1. Cu3Al in I4/mmm: r2SCAN wavelength (dip in reflectance) 540 nm, reflectance (dip in reflectance) 36 %
2. CaNiRh2Ga4 in R-3m, no. 166: r2SCAN interband ε2 (0.5 eV) 49, interband ε2 (0.75 eV) 32, interband ε2 (1 eV) 31, interband ε2 (1.25 eV) 24, interband ε2 (1.5 eV) 20, interband ε2 (2 eV) 14
3. Rb3NpF8 in I4/mmm: r²SCAN+U field gradient Vzz (F) 7.08 ×10²¹ V/m², field gradient's asymmetry (F) 0.21
4. Mg5ZnGa in P4/mmm, no. 123: r2SCAN shear modulus 21.7 GPa, Young's modulus 55.8 GPa, Poisson ratio 0.29, density 2.90 g/cm³, hydrostatic bulk modulus 44.0 GPa, universal anisotropy index 0.46